Calculations on a (110) slab of Ta₃MnRu₂ (P4/mmm) (6.4 Å film) with DFT-HSE06 yield a calculated band gap of 0.00 eV.